First-principles data

PtNiO₃ (R3c) (transition: Néel) was studied in r2SCAN+U fit to orders, Monte Carlo, where its T_N (fit to magnetic configurations) equals 58 K.